{"compound": "monoclinic HfO₂", "space_group": "#14", "system": "C on the O site, substitutional on Wyckoff letter e (multiplicity 4), CN(Hf) = 3, CN(O) = 1, overall mean neighbour distance 2.19 Å", "method": "hybrid DFT (HSE06)", "remark": "this charge state isn't settled", "r_min(C–O), charge state q = +6 [Å]": 1.28, "displacement of C from the lattice site in charge state +6 [Å]": 2.42}